DFT results

TiPt4Al (Cmmm), under biaxial strain of +3% in the (001) plane, other dimensions fixed | r²SCAN | lowest optical-branch frequency at the BZ center (negative for an imaginary mode) 40.96 cm⁻¹
SrMg4Sc (F-43m) | HSE06 | lowest optical-branch frequency at the BZ center (negative for an imaginary mode) 118.4 cm⁻¹
baddeleyite-type TiO2 (P21/c), [100], [010] shear strain component = +3% | r²SCAN | lowest optical-branch frequency at the BZ center (negative for an imaginary mode) 129.5 cm⁻¹ | average high-frequency dielectric constant 6.882 | directionally averaged long-wavelength refractive index 2.623; vs experiment: unstrained TiO2 (phase not stated): refractive index 2.71 (average index); unstrained TiO2 (rutile, P42/mnm): electronic permittivity 7.37 (weighted mean over directions)
Ge3C (P-3m1) | LDA | lowest optical-branch frequency at the BZ center (negative for an imaginary mode) 51.00 cm⁻¹